[r²SCAN] strontium gold fluoride (SrAuF4) (space group No. 140): formation enthalpy = -2.63 eV/atom
[r²SCAN+rVV10] Ba6RhAs2I3 (space group No. 12): formation enthalpy = -1.50 eV/atom